Compound, Space group, Case, Theory, Remark, Result
CdCo2P2, "I4/mmm, No. 139", ε_biax = +0.75% in the (100) plane, DFT (PBEsol), without LO-TO splitting, highest-frequency Γ mode without LO–TO splitting 468 1/cm
MoGeO2, "R-3m, No. 166", -, r2SCAN meta-GGA, -, a 2.802 Å; c lattice constant 20.77 Å; D_calc 7.077 g/cm3; mean nearest-neighbour distance 2.107 Å; minimum first-shell distance around O 2.103 Å; longest O bond length in the first coordination shell 2.118 Å
Y2Se3, "C2/c, No. 15", -, AM05, -, effective mass of electrons 0.38 m_0
Li2GaRhO4, P2/m, -, HSE06 hybrid DFT, without LO-TO splitting, highest-frequency Γ mode without LO–TO splitting 597 1/cm
TlHSnF6, "P1, No. 1", -, DD-r²SCANH, -, calculated minimum vertical band gap 8.043 eV
TiRhPtAl, "I-4m2, No. 119", -, PET-OMat-S (machine-learned potential), -, B0 187 GPa
Ti3C2Sn MAX phase, "P63/mmc, No. 194", -, DFT (PBEsol), -, phonon-limited in-plane resistivity ρab at room temperature 12.75 μΩ-cm; c-axis electron-phonon resistivity at room temperature 18.83 μΩ-cm; dimensionless electron–phonon coupling λel-ph 0.213; electron MFP at room temperature 12.81 nm
ScMo2Si2, "P4/mbm, No. 127", -, DFT (PBEsol), -, ΔHf -0.55 eV atom⁻¹